First-principles data

- Rb2TeSe4 (C2/m): AFQMC on cohesion (against r2SCAN+rVV10) AFQMC correction to the cohesive energy -0.12 eV atom⁻¹
- CaMn2F6 (P4_2/mnm): r2SCAN+U enthalpy of formation -3.36 eV atom⁻¹
- Sc2BeSi (P21/m): r2SCAN volume 17.6 Å³/atom
- Fe7Ni3 (C2/m): PBEsol+DMFT at 600 K with a fixed double counting magnetic-ion contribution to the states at the poorer edge of the DMFT gap (0 if there is no gap or a wide band sets it) 0.00 %